DFT results

cubic Bi2Rh3S2 in I213, neutral point defect S_Rh, 28-atom host supercell, chemical potentials taken from the elemental phases | DFT (PBEsol) | defect formation enthalpy ΔH_f: 1.8 eV
ErTl in Pm-3m, (110) surface, 5.3 Å film | DFT (PBEsol) | work function: 3.4 eV
(101) tetragonal La4O2Sn3Sr2 surface in I4/mmm, 14.5 Å slab | HSE06 hybrid DFT | calculated E_g: 0.0 eV
tetragonal Al4Ni3Rh in P4/mmm, point defect Pd_Rh, substitution level 1/4 | r2SCAN meta-GGA | density of states within about 0.4 eV of the Fermi energy: 0.420 states/eV per atom